Simulation summary

(2×1)-reconstructed Si₀.₅Ge₀.₅(100) surface with every dimer atom capped by a single Cl, after adsorbing 6.5 × 10¹⁴ O atoms/cm², surface unit cell of 1.23 nm² by r2SCAN+rVV10 (remark: a rebuilt layer, which a real surface needn't reach; from a provisional projection; one random arrangement of the alloy) => O-Si ICOHP (avg.), added O attached to 2 Si -8.56 eV, average covalent bond order ICOBI between O and Si for newly added O bonded to 2 Si 0.75